With rev-vdW-DF2, we obtain for Si(nPr)(OMe)3 adsorbed on bare TiN(100) (molecular adsorption, coverage 0.56 nm⁻²) a shortest O-Ti bond length between adsorbate and surface of 2.08 angstrom. Calculations on SiH2OCH(CH3)2 adsorbed on Si/Ti-terminated C54-TiSi2(131) (axes a < b < c) with rev-vdW-DF2 yield a minimum adsorbate–surface O–Ti distance of 2.09 angstrom, a shortest Si(adsorbate)–Si(surface) bond length of 2.52 angstrom, a minimum adsorbate–surface Si–Ti distance of 2.71 angstrom, a minimum adsorbate–surface H–Ti distance of 1.91 angstrom, a d_C–C of the adsorbed species of 1.52 angstrom and a C–O bond distance in the adsorbate of 1.46 angstrom. Calculations on iPrOH adsorbed on bare anatase TiO2(101) (molecular adsorption, coverage 0.86 nm⁻²) with r2SCAN+rVV10 yield a shortest O-Ti bond length between adsorbate and surface of 2.20 angstrom, a H-bond distance (shortest), adsorbate O-H donor, H···O acceptor of 2.30 angstrom, a largest C-O bond length change, adsorbed minus free molecule of 0.032 angstrom and a largest O-H bond length change, adsorbed minus free molecule of 0.011 angstrom. With r2SCAN+rVV10, we obtain for H2O2(ads) on clean Ti(0001) (coverage 0.84 per nm², reacted: split into 2 × OH (on Ti), 1 O-O bond opened) (remark: the slab's magnetism is unchecked; the slab's magnetism is probably much exaggerated) a shortest O-Ti bond length between adsorbate and surface of 2.08 angstrom.